With r²SCAN, we obtain for ordered In0.625Ga0.375P (space group C2/m) a mean distance from the P site to its 6 nearest neighbours of 2.683 Å. With r²SCAN+rVV10, we obtain for SnGeP4Te8 (space group C2/m) a mean distance from the P site to its 6 nearest neighbours of 2.836 Å. Calculations on BaSrP2O6 (space group Cm) with r²SCAN yield a mean distance from the P site to its 6 nearest neighbours of 2.285 Å. With HSE, we obtain for Sr4SbPBr2 (space group P21/m) a mean distance from the P site to its 6 nearest neighbours of 3.029 Å.